Calculated properties

Within PBEsol+D3(BJ), monoclinic Ba4Cd2AsP3 [Cm, no. 8] (remark: doubtful: it includes the strain energy of another functional's geometry) is found to have a ΔH_mix relative to Ba2CdAs2 (Ibam) and Ba2CdP2 (Ibam) of 1.522 meV/atom.